{"compound": "Li4Ni3FeP4O16", "space_group": "Pm, no. 6", "method": "r2SCAN+U", "other spins edge below the valence band top [eV]": 1.27, "other spins edge above the conduction band bottom [eV]": 0.09}
{"compound": "lead indium plutonium bromide (PbInPuBr6)", "space_group": "P-31c, no. 163", "method": "r2SCAN+U", "other spins edge below the valence band top [eV]": 0.23, "other spins edge above the conduction band bottom [eV]": 1.62}
{"compound": "cadmium neptunium molybdenum oxide (CdNpMoO6)", "space_group": "P42nm, no. 102", "method": "r2SCAN+U", "other spins edge below the valence band top [eV]": 1.94, "other spins edge above the conduction band bottom [eV]": 0.77}
{"compound": "BaMgNiF7", "space_group": "P21/c", "method": "r2SCAN+U", "other spins edge below the valence band top [eV]": 0.35, "other spins edge above the conduction band bottom [eV]": 1.48}
{"compound": "thallium cobalt iron bromide (TlCoFe2Br8)", "space_group": "P1, no. 1", "method": "r2SCAN+U+rVV10", "other spins edge below the valence band top [eV]": 0.39, "other spins edge above the conduction band bottom [eV]": 0.99}
{"compound": "cesium nickel oxide (CsNiO2)", "space_group": "C2/m, no. 12", "method": "r2SCAN+U", "other spins edge below the valence band top [eV]": 0.02, "other spins edge above the conduction band bottom [eV]": 0.36}
{"compound": "lithium mercury iridium oxide (Li2Hg2IrO6)", "space_group": "C2/m, no. 12", "method": "r2SCAN meta-GGA", "other spins edge below the valence band top [eV]": 0.57, "other spins edge above the conduction band bottom [eV]": 0.30}
{"compound": "sodium copper plutonium chloride (NaCuPuCl6)", "space_group": "P-31c, no. 163", "method": "r2SCAN+U+rVV10", "other spins edge below the valence band top [eV]": 0.23, "other spins edge above the conduction band bottom [eV]": 1.23}